DFT results

Compound; Symmetry; Method; Remark; Result
BaAg2SnSe2S2; C2; r²SCAN and r²SCAN+rVV10; signs depend on the cell's orientation; "Pockels coefficient (r22) -0.53 pm/V; Pockels coefficient (r52) 0.10 pm/V"
Ta2O5 (tantalum oxide); Cm; r2SCAN; signs depend on the cell's orientation; "Pockels coefficient (r23) 0.68 pm/V; Pockels coefficient (r42) 0.64 pm/V; Pockels coefficient (r53) 0.13 pm/V; Pockels coefficient (r31) -0.06 pm/V"
ZnS (zinc sulfide); P3m1; r2SCAN; signs depend on the cell's orientation; "Pockels coefficient (r33) -2.06 pm/V; Pockels coefficient (r22) 1.11 pm/V; Pockels coefficient (r13) 1.00 pm/V; Pockels coefficient (r51) 1.00 pm/V"
Fe2SeS3; Pm; r2SCAN; signs depend on the cell's orientation; "Pockels coefficient (r21) -0.52 pm/V; Pockels coefficient (r11) -0.52 pm/V; Pockels coefficient (r31) -0.36 pm/V; Pockels coefficient (r13) -0.35 pm/V; Pockels coefficient (r62) -0.32 pm/V; Pockels coefficient (r23) -0.28 pm/V"